formula	space group	method	remark	result
Sr<sub>3</sub>Ni<sub>2</sub>Zn<sub>9</sub>	#71	r²SCAN	-	avg. Bader vol. (Sr) 19.4 Å3; avg. Bader vol. (Ni) 17.1 Å3; avg. Bader vol. (Zn) 19.9 Å3
BaNdZn<sub>3</sub>GaO<sub>7</sub>	#186	r²SCAN	-	modulus of rigidity 37.0 GPa; Young's modulus E 101 GPa; Poisson ratio 0.36; density ρ 5.84 g/cm3; bulk modulus of elasticity 123 GPa; Ranganathan–Ostoja-Starzewski anisotropy index 0.05
V12Ge3P	Pmmm	r²SCAN	-	saturation magnetic polarisation J<sub>s</sub> 0.039 T; spin polarisation P(E<sub>F</sub>) -13 %
Ba<sub>5</sub>Re<sub>3</sub>O<sub>15</sub>F	#185	r²SCAN	-	DOS effective mass m<sub>d</sub>* of the conduction band 11 m0; effective density of states at the conduction band edge at 300 K 8.7e+20 per cm³; energy separation between the two lowest conduction bands 0.00 eV; hole effective mass m<sub>h</sub>* 13 m0; valence band DOS mass 11 m0; effective density of states in the valence band at 300 K 9.3e+20 per cm³
V<sub>2</sub>Rh<sub>5</sub>Ir	#38	r²SCAN	metallic, and in good metals electrons carry most of the heat	bulk/shear modulus ratio 1.95; longitudinal sound velocity 6.27 km/s; shear wave velocity 3.46 km/s; average acoustic velocity 3.86 km/s; Debye temperature θ<sub>D</sub> 482 K; minimal lattice thermal conductivity (k<sub>min</sub>) 1.3 W/m-K
Cs2LaPu3O12	C2/m	r2SCAN+U	-	avg. Bader vol. (Cs) 38.5 Å3; avg. Bader vol. (La) 18.7 Å3; avg. Bader vol. (Pu) 13.8 Å3; avg. Bader vol. (O) 15.9 Å3
V6Mo3Cr	P21/m	r²SCAN	-	calculated bandgap 0.0 eV
BaDy2CoO5	Pnma	r2SCAN+U	-	average electron effective mass 5.10 m0
Cs<sub>2</sub>AgNdI<sub>6</sub>	#164	r2SCAN+rVV10	4f levels left out	hull distance 5 meV atom⁻¹; density ρ 4.95 g/cm3; formation energy per atom including spin-orbit coupling -1.440 eV atom⁻¹
NbVNi<sub>4</sub>	#12	r²SCAN	-	ρλ along the worst axis 20.4 ×10⁻¹⁶ Ω m²
Ta5Ru6Sb	Immm	r²SCAN	-	ω<sub>p</sub> 3.27 eV; rms electron group velocity at E<sub>F</sub> 3.25 ×10⁵ m/s; ρλ 16.0 ×10⁻¹⁶ Ω m²; ħω_p,min 2.29 eV; maximum plasma frequency 4.30 eV; ρ × λ (best axis) 9.97 ×10⁻¹⁶ Ω m²
CsRbK<sub>4</sub>Bi<sub>2</sub>	#187	r2SCAN+rVV10	-	volume per atom 48 Å³/atom